Simulation summary

- OH-terminated m-HfO$_{2}$(-111) (terminal OH: 2.3 nm⁻², bridging OH: 2.3 nm⁻²), C atom (bonded to 3 H and N; one of 6 alike) of intact adsorbed SiH(NMe2)3, at a coverage of 0.76/nm²: r2SCAN on r2SCAN+rVV10 geometries initial-state Bader charge of C (no core hole) 0.27 e, atoms-in-molecules (AIM) charge on C with the core vacancy present and its charge counted -0.82 e, screening electrons gained by the adsorbate with the core hole (Bader count, which overstates charge transfer) 0.12, range of initial-state C 1s core-level shifts among like atoms (max − min) 0.34 eV
- gaseous PtF5, name: platinum pentafluoride: ωB97M-V//ωB97X-D3(BJ) F 2p weight in the hole orbital created by vertical ionization 58 %, Pt 5d weight in the hole orbital created by vertical ionization 41 %, r.m.s. radius of the orbital that loses an electron on vertical ionisation 1.6 Å
- nickel monovacancy on the mixed nickel–silicon termination of MnP-type NiSi(010), bulk-terminated surface: DFT (r2SCAN) (remark: not checked against measurements; its lowest form is Si vacancy plus Ni vacancy plus Si on Ni's site plus Ni adatom; a lower path may exist; a lower form of the defect may exist; this ideal face wouldn't be stable in equilibrium) ν$_{0}$ along [100] from the Vineyard formula 18 THz, magnitude of the imaginary mode frequency at the saddle point for the hop along [100] 1.1 THz
- KHgAs in P63/mmc, r2SCAN structure: DFT (r2SCAN) (remark: without dispersion, so weakly bound layers or chains may lie too far apart; its Fermi surface is small, so slight doping could change this greatly; it has a gap, or nearly one, in some functional, so may be no metal) resistivity–mean free path product for transport along a, constant-λ approximation 311 ×10⁻¹⁶ Ω m², ρ₀λ product along c (constant mean free path approximation) 5500 ×10⁻¹⁶ Ω m², ρ×λ figure of merit (constant mean free path, from the isotropic average of the conductivity tensor) 454 ×10⁻¹⁶ Ω m²
- amorphous InGaZnO4, Zn atom (bonded to 4 O at 1.97 to 2.06 Å), defect-free, quenched sample 2: DFT (r2SCAN) (remark: such values missed their lab check; a learned potential made the glass) C_Q(⁶⁷Zn) -19.4 MHz, asymmetry η$_{Q}$ of the quadrupole coupling tensor 0.65
- amorphous In-Ga-Zn oxide (In:Ga:Zn = 1:3:6), Zn atom (bonded to 4 O; 3.44 Å from the defect) at an O vacancy (charge +2; the missing O was bonded to 1 Ga and 3 Zn; nearest metals Zn at 1.9 Å, Zn at 2.4 Å, Ga at 2.8 Å, Zn at 3.0 Å and Zn at 3.1 Å): HSE06 on r2SCAN geometries (remark: such values missed their lab check; a learned potential made the glass) C_Q(⁶⁷Zn) 17.9 MHz
- gaseous YI2⁻, singlet, anion of: yttrium diiodide: ωB97X-D3(BJ) net Hirshfeld charge on the Y atom -0.16 e, net charge on each I atom from Hirshfeld population analysis -0.42 e
- one H atom on free-standing graphene with a six-atom hole (one ring): r2SCAN+rVV10 (remark: barely checked against measurements) adsorption energy E$_{ads}$ at the most favourable site (referenced to the free atom, positive means bound) 4.93 eV, energy relative to ½ H2 (at its deepest site) -2.61 eV, energy relative to an adatom on the pristine sheet (at its deepest site) -4.08 eV